r²SCAN predicts that TaV$_5$W$_4$ [P4/mmm] has a ⟨V$_{Bader}$⟩(Ta) of 18.2 Å^3, a ⟨V$_{Bader}$⟩(V) of 10.6 Å^3 and a ⟨V$_{Bader}$⟩(W) of 18.9 Å^3.